1. AgCuCdSiSe4 in I-4, interstitial H: HSE06 (+1/−1) transition level above the valence band 1.03 eV, (+1/−1) transition level below the conduction band 0.34 eV